TiTaW3Hg (P4/nmm)
functional: r2SCAN
E_form: -0.07 eV/atom

W3Mo6Se4S38 (C2)
functional: HSE06+D3
calculated VBM–CBM gap: 2.31 eV

LaCuSb (10-13) surface (P6_3/mmc)
functional: r2SCAN
surface energy per unit area: 0.94 J m-2

LaP3O9 (C2221)
functional: HSE06
calculated smallest direct band-gap energy Eg,dir: 7.51 eV

Hf5Sn2B8 (P-6m2)
functional: r2SCAN
net spin moment: 0.00 μB per atom

HfSn2O6 (Pmmm)
functional: r2SCAN
net spin moment: 0.00 μB per atom

Sc3RhS6 (C2/c)
functional: r2SCAN+rVV10
incompressibility: 66 GPa

TaCo (Pm-3m)
functional: the RPA on formation and cohesion (on r2SCAN's orbitals)
remark: from ferromagnetic hcp Co
formation energy E_f at the RPA level: -0.07 eV/atom

Hf3H2S2 (I-4m2)
functional: r2SCAN
atomic volume: 14.1 Å³/atom

HfZrNi6 (P-6m2)
functional: r2SCAN
E_form: -0.47 eV/atom

CuGa2TaN4 (Pmn2_1)
functional: r2SCAN
modulus of rigidity: 69 GPa
Young modulus: 182 GPa

SrIrSi4 (Pmma)
functional: PBEsol
E_form: -0.32 eV/atom

Y24UMo3O48 (R-3)
functional: r2SCAN
incompressibility: 153 GPa

Ca3CuFe12Ti16O48 (Cm)
functional: r2SCAN+U
remark: the magnetic order is undecided
largest atom-resolved magnetic moment: 3.98 μ_B
μ_0M_s: 0.54 T
energy by which FM order is favored over the best competing order: -2 meV per magnetic atom

chalcopyrite-type CuPN2
functional: r2SCAN
net spin moment: 0.00 μB per atom

BaYSc4Te8 (P2/m)
functional: r2SCAN
ρ_calc: 5.11 g/cm³
E_compound − E_competing phases: 37 meV per atom
cohesive energy: 4.45 eV/atom
D(EF): 0.25 per eV per atom

TiNbAl2 (100) surface (I4/mmm)
functional: PBEsol
E_vac − EF: 4.14 eV

Ta8Pt2C7 (P4/mmm)
functional: r2SCAN
calculated VBM–CBM gap: 0.00 eV

LiSiB6 (0001) surface (R-3m)
functional: r2SCAN
surface energy per unit area: 2.29 J m-2

Nd2Pd2O7 (Fd-3m)
functional: r2SCAN
remark: 4f moments left out
net spin moment: 0.00 μB per atom

Y2Ge3Te6 (C2/m)
functional: r2SCAN+rVV10
modulus of rigidity: 28 GPa
Young modulus: 68 GPa

CaLuAlO4 (Pnma), site: Lu
functional: r2SCAN+U, at the ground state's structure
estimated EC − E_5d(Ce³⁺): 0.06 eV

brookite (TiO2)
functional: r2SCAN
ρ_calc: 4.12 g/cm³
E_compound − E_competing phases: -146 meV per atom
cohesive energy: 6.78 eV/atom
experiment: density 4.14 g/cm³ (brookite); TiO2 (rutile, P42/mnm): cohesive energy 6.63 eV per atom

Cs2SiSe3 (C2/m)
functional: r2SCAN+rVV10
ρ_calc: 4.06 g/cm³
E_compound − E_competing phases: -34 meV per atom
cohesive energy: 3.60 eV/atom